Computed values

intermetallic ZrZnGa (P-6m2)
functional: r2SCAN meta-GGA
ΔHf: -0.55 eV/atom

Sc3RhIr2 (P-3m1)
functional: r2SCAN meta-GGA
ΔHf: -1.11 eV/atom

KPdHfF7 (Pnna)
functional: r2SCAN meta-GGA
ΔHf: -3.11 eV/atom

barium copper oxide (BaCuO2) (C2/m)
functional: r2SCAN+U
ΔHf: -1.70 eV/atom